Simulation summary

Compound, Space group, Theory, Result
SrRh₂Zn₃, Cmcm, DFT-r2SCAN, lightness (L*) 79; CIE 1976 a* coordinate -2; colour coordinate b* 7; chroma in the CIE L*a*b* colour space 7
Ag2Cu4F9, C2/c, DFT-r2SCAN, magnetization 0.18 T; P(E_F) -100 %